At the r2SCAN level, Sr2Pt4Ge3Bi (P-4m2) shows an interband ε2 (0.5 eV) of 50, an interband ε2 (0.75 eV) of 46, an interband ε2 (1 eV) of 36, an interband ε2 (1.25 eV) of 23, an interband ε2 (1.5 eV) of 18 and an interband ε2 (2 eV) of 15.
At the r2SCAN level, CaWB4 (Pbam) shows an interband ε2 (0.5 eV) of 34, an interband ε2 (0.75 eV) of 17, an interband ε2 (1 eV) of 15, an interband ε2 (1.25 eV) of 18, an interband ε2 (1.5 eV) of 12 and an interband ε2 (2 eV) of 17.
According to r2SCAN, Zr2VAu (P4/mmm) has an interband ε2 (3 eV) of 17 and an interband ε2 (5 eV) of 9.0.
According to r2SCAN+rVV10, AlSnSe (R-3m) has an interband ε2 (0.5 eV) of 9.2, an interband ε2 (0.75 eV) of 5.7, an interband ε2 (1 eV) of 1.3, an interband ε2 (1.25 eV) of 0.85, an interband ε2 (1.5 eV) of 1.1 and an interband ε2 (2 eV) of 2.5.
At the r2SCAN level, AgPdSnSe4 (Imma) shows an interband ε2 (3 eV) of 7.1 and an interband ε2 (5 eV) of 6.7.
According to r2SCAN, SrRuRhAs2 (I-4m2) has an interband ε2 (3 eV) of 9.5 and an interband ε2 (5 eV) of 7.3.
According to r2SCAN, Fe4CuZn4 (I4/mmm) has an interband ε2 (3 eV) of 11 and an interband ε2 (5 eV) of 8.5.
At the r2SCAN level, Hf2CuGa3 (Cm) shows an interband ε2 (0.5 eV) of 49, an interband ε2 (0.75 eV) of 36, an interband ε2 (1 eV) of 33, an interband ε2 (1.25 eV) of 23, an interband ε2 (1.5 eV) of 21 and an interband ε2 (2 eV) of 17.
According to r2SCAN, Pd5AgGe (P4/mmm) has an interband ε2 (3 eV) of 12 and an interband ε2 (5 eV) of 5.1.
At the r2SCAN level, ordered LaGa0.5Al1.5 (Pmm2) shows an interband ε2 (0.5 eV) of 11, an interband ε2 (0.75 eV) of 12, an interband ε2 (1 eV) of 15, an interband ε2 (1.25 eV) of 22, an interband ε2 (1.5 eV) of 20 and an interband ε2 (2 eV) of 16.
At the r2SCAN level, Hf6ZnSn2 (P-62m) shows an interband ε2 (0.5 eV) of 42, an interband ε2 (0.75 eV) of 26, an interband ε2 (1 eV) of 20, an interband ε2 (1.25 eV) of 19, an interband ε2 (1.5 eV) of 21 and an interband ε2 (2 eV) of 23.
At the r2SCAN level, LaNiCuSi2 (I-4m2) shows an interband ε2 (0.5 eV) of 31, an interband ε2 (0.75 eV) of 27, an interband ε2 (1 eV) of 14, an interband ε2 (1.25 eV) of 12, an interband ε2 (1.5 eV) of 13 and an interband ε2 (2 eV) of 12.
According to r2SCAN, Ni5As (Cmmm) has an interband ε2 (0.5 eV) of 82, an interband ε2 (0.75 eV) of 79, an interband ε2 (1 eV) of 53, an interband ε2 (1.25 eV) of 42, an interband ε2 (1.5 eV) of 32 and an interband ε2 (2 eV) of 23.
At the r2SCAN level, Ni2VGa (Fm-3m) shows an interband ε2 (3 eV) of 22 and an interband ε2 (5 eV) of 7.4.
According to r2SCAN, Ca2IrPd3As4 (P-4m2) has an interband ε2 (0.5 eV) of 71, an interband ε2 (0.75 eV) of 50, an interband ε2 (1 eV) of 36, an interband ε2 (1.25 eV) of 25, an interband ε2 (1.5 eV) of 20 and an interband ε2 (2 eV) of 11.
According to r2SCAN, Co2Si3 (P-3m1) has an interband ε2 (3 eV) of 13 and an interband ε2 (5 eV) of 9.6.
According to r2SCAN, Hf6NbBi2 (P-62m) has an interband ε2 (3 eV) of 16 and an interband ε2 (5 eV) of 12.
According to r2SCAN, CaNiAl2 (Cmcm) has an interband ε2 (0.5 eV) of 68, an interband ε2 (0.75 eV) of 38, an interband ε2 (1 eV) of 27, an interband ε2 (1.25 eV) of 17, an interband ε2 (1.5 eV) of 13 and an interband ε2 (2 eV) of 12.
At the r2SCAN level, LaIr2Al3 (P6/mmm) shows an interband ε2 (0.5 eV) of 59, an interband ε2 (0.75 eV) of 54, an interband ε2 (1 eV) of 30, an interband ε2 (1.25 eV) of 20, an interband ε2 (1.5 eV) of 13 and an interband ε2 (2 eV) of 11.
According to r2SCAN, ordered LaNiSb0.5P0.5 (P-6m2) has an interband ε2 (3 eV) of 8.7 and an interband ε2 (5 eV) of 8.8.
According to r2SCAN+rVV10, Ca5Sb3O (I4/mcm) has an interband ε2 (0.5 eV) of 2.6, an interband ε2 (0.75 eV) of 0.26, an interband ε2 (1 eV) of 0.74, an interband ε2 (1.25 eV) of 1.7, an interband ε2 (1.5 eV) of 2.6 and an interband ε2 (2 eV) of 5.0.
At the r2SCAN level, TiFeNiGa (F-43m) shows an interband ε2 (0.5 eV) of 61, an interband ε2 (0.75 eV) of 41, an interband ε2 (1 eV) of 31, an interband ε2 (1.25 eV) of 21, an interband ε2 (1.5 eV) of 21 and an interband ε2 (2 eV) of 19.
At the r2SCAN+rVV10 level, Pd3RhSe8 (R-3m) shows an interband ε2 (0.5 eV) of 33, an interband ε2 (0.75 eV) of 17, an interband ε2 (1 eV) of 23, an interband ε2 (1.25 eV) of 18, an interband ε2 (1.5 eV) of 19 and an interband ε2 (2 eV) of 21.
According to r2SCAN, Rh6CuZn (C2/m) has an interband ε2 (0.5 eV) of 151, an interband ε2 (0.75 eV) of 92, an interband ε2 (1 eV) of 80, an interband ε2 (1.25 eV) of 60, an interband ε2 (1.5 eV) of 55 and an interband ε2 (2 eV) of 40.